Computed values

MN12-SX run on Pt5Al3 (space group Cmmm) finished: computed band gap = 0.00 eV
optB86b-vdW run on Hf₄RhZn (space group P4/mmm, #123), +3% isotropic strain within the (001) plane finished: mean atomic volume = 19.3 Å^3/atom
AM05 run on La₃Ge (space group I4/mmm, #139), with the lattice vectors of La₃Sn finished: mean density of states in a window of roughly ±0.2 eV centred on EF = 1.275 states/eV per atom, average vF = 3.728 10⁵ m/s
MACE-MPA-0 (machine-learned potential) run on B19 TiPd (space group Pmma, #51) (remark: without LO-TO splitting) finished: top zone-centre optical mode = 215 cm^-1
DFT (PBEsol) run on SrCdWMoO8 (space group I-4) finished: static dielectric constant ε0 = 13.6
HSE06 hybrid DFT run on TiGaSi (space group Cmcm, #63) finished: computed band gap = 0.00 eV
HSE06 hybrid DFT run on MgHgGe₂As₄ (space group I4̄, #82) finished: computed band gap = 0.62 eV
r2SCAN meta-GGA run on K₂Li₄BiAs (space group Pmm2, #25) finished: mean atomic volume = 26.2 Å^3/atom